formula  symmetry  lab value  theory  result
C28H18N4O2  #2  -  HSE06  calculated E_g (direct) 2.09 eV; calculated SOC-corrected band gap 1.97 eV
Mn-Pd-Al compound MnPd5Al  #123  -  r²SCAN  average volume of manganese atoms by Bader partitioning 11.2 Å3; average volume of palladium atoms by Bader partitioning 18.3 Å3; average volume of aluminum atoms by Bader partitioning 5.4 Å3
NaSi6 (sodium silicide)  #63  -  r²SCAN  imaginary part of the interband dielectric function at 0.5 eV 28; imaginary part of the interband dielectric function at 0.75 eV 21; imaginary part of the interband dielectric function at 1 eV 11; imaginary part of the interband dielectric function at 1.25 eV 6.6; imaginary part of the interband dielectric function at 1.5 eV 4.2; imaginary part of the interband dielectric function at 2 eV 3.9
C12H19N5O2  #2  -  r2SCAN+rVV10  hole effective mass along a direction 15° from [10−1] 6.1 mₑ; hole effective mass along a direction 3° from [101] 11 mₑ; m_h* (3° from b*) 34 mₑ
Ti3Ni4Zn2  P-3m1  -  r²SCAN  shear modulus 49.8 GPa; E 136 GPa; lateral contraction ratio ν 0.36; density 7.38 g/cm^3; hydrostatic bulk modulus 164 GPa; universal anisotropy index A^U 4.4
Sc-Co compound Sc3Co  #62  -  r²SCAN  number of 3d electrons per scandium atom in filled states 1.9; mean energy of the filled scandium 3d states measured from the Fermi level -1.36 eV; number of 3d electrons per cobalt atom in filled states 8.0; mean energy of the filled cobalt 3d states measured from the Fermi level -1.73 eV
Pt-Sn-Bi compound Pt6SnBi  #123  -  r²SCAN  principal component of the electric field gradient at the tin site -3.53 ×10²¹ V/m²; EFG asymmetry parameter η at the Sn site 0.00; principal component of the electric field gradient at the bismuth site 11.4 ×10²¹ V/m²; EFG asymmetry parameter η at the Bi site 0.00; unsigned quadrupole coupling constant (QCC) of Bi 116 MHz; maximum bismuth nuclear quadrupole resonance (NQR) frequency 19.3 MHz
alpha-La2S3  -  La2S3 (phase not stated): band gap = 2.91 eV; La2S3 (γ, Th3P4-defect structure, I-43d): optical gap = 2.8 eV  HSE06  calculated E_g (direct) 1.73 eV; calculated SOC-corrected band gap 1.69 eV